DFT results

CH₃CO(ads) → CH₃(ads) + CO(ads) on Ni(111) by r2SCAN+rVV10//rev-vdW-DF2 (remark: the same calculation in rev-vdW-DF2 missed its lab check) -> forward activation barrier from the adsorbed reactant 0.99 eV
CCH₂CH₂CO* → CCHCH₂CO* + H* on Ru(0001) by r2SCAN+rVV10//rev-vdW-DF2 (remark: the same calculation in rev-vdW-DF2 missed its lab check) -> forward activation barrier from the adsorbed reactant 0.48 eV